C on Si's site near the interface of SiO2 on 4H-SiC(11-20), 3.8 Å into the 4H-SiC from interface 1, at a site bonded to 4 C by HSE06 (remark: one site in one model; shallow levels aren't counted) => stable charge state across the 4H-SiC band gap 0.00 e